DFT results

| crystal | symmetry | system | theory | surface energy σ [J/m²] |
|---|---|---|---|---|
| ScCoSi(010) surface | Pnma, orthorhombic | 4.0 Å thick layer | PET-OMat-S (machine-learned potential) | 1.75 |
| IrCoSi<sub>2</sub>(100) surface | P2<sub>1</sub>, monoclinic | 9.1 Å thick layer | PBEsol | 2.53 |